α-cristobalite SiO₂(101) surface with 4.9 single silanol groups per nm², band of the O-H stretch of weakly hydrogen-bonded OH bonded to Si (the higher in wavenumber of 2 such; one mode per cell) at the reacting site before the step O-HfBr3* + NH3 → O-HfBr2(NH2)* + HBr (earlier: HfBr4 binds at O-H and loses Br as HBr), simulation cell of 1.6 nm² / r2SCAN+rVV10 (remark: such values missed their lab check in r2SCAN+rVV10; rough for a hydrogen-bonded group) / anharmonic frequency (Morse estimate): 3586 cm^-1